Computed values

Compound; Space group; System; Theory; Remark; Result
tetragonal CaRh2Si2; No. 139; Ga-on-Si substitution, 1 out of 10; optB86b-vdW; -; DOS near EF (about ±0.4 eV) 0.354 states/eV per atom
CdHg2S3; Cc; (010) surface, 12.4 Å film; r²SCAN+D3(BJ)+SOC; doubtful: it includes the strain energy of another functional's geometry; surface energy per unit area 0.46 J m⁻²
orthorhombic Fe5Ga3; No. 65; -; PET-OMat-S (machine-learned potential); -; "isotropic shear modulus μ (Hill approximation) 50.06 GPa; Young's modulus (Voigt–Reuss–Hill average) 131.0 GPa; ν_VRH 0.308"
cubic platinum diselenide (PtSe2); No. 205; -; DFT (r2SCAN); -; enthalpy of formation -0.21 eV/atom
monoclinic YRuAl11; No. 12; Sr-on-Y substitution, 1 out of 4; DFT (PBEsol); -; DOS near EF (about ±0.4 eV) 0.406 states/eV per atom
Na2CaZn2O4; C2/m; neutral O vacancy (next to 1 Zn), 27-atom cell; DFT (r2SCAN); -; maximum atomic displacement in the host lattice 0.241 Å
Ti4Al3; -; (0001)-oriented film, ~11 Å thick, outermost Al replaced by Si; PBEsol+DMFT; -; "largest lasting magnetic moment of any d shell in the paramagnetic regime 0.520 μ_B; largest instantaneous d-shell moment m_inst 1.727 μ_B; mass enhancement factor 1.319"
ZnBF5; C2/c; Bi substituting for Zn, 1 in 4; DFT (r2SCAN); -; total magnetization of the cell 1 μ_B